DFT results

* (11-20)-oriented SrCdAlSi<sub>2</sub> surface in P3m1, #156, 8.6 Å film: PBE surface energy σ 0.72 J m-2